PBE+U run on LiCrMn3O8 (space group P-1) finished: net spin moment = 0.00 μB/atom
PBEsol run on CoAg (space group P3m1), spins alternating (11-20) planes finished: net spin moment = 0.00 μB/atom